Computed values

a free-standing (100) film of 7 cation layers cut from tetragonal (P42/nmc) Hf0.5Zr0.5O2, indexed on a 3.6 × 3.6 × 5.2 Å cell, Hf and Zr in alternate planes, bare; HSE06 on r²SCAN+rVV10 geometries (remark: not checked against measurements; it may have no barrier to the lower form; only metastable; the k-mesh can miss a band edge); mean electron affinity of the two faces: 2.20 eV
freestanding (111)-oriented cubic fluorite CeO2 (Fm-3m) film 5 cation layers thick, O → 2 F substitution, 3 per 51 Å² on each side; r²SCAN+rVV10 (remark: not checked against measurements; the k-mesh can miss a band edge); E_vac − E_CBM(bulk) averaged over both faces: 5.54 eV
free-standing TiO2(110) thin film (rutile, P42/mnm, 4 cation layers), 2×1 periodicity, each surface with 1 × (3 O swapped for 2 N) per 38 Å² cell; r²SCAN+rVV10 (remark: not checked against measurements; the k-mesh can miss a band edge); E_vac − E_CBM(bulk) averaged over both faces: 4.36 eV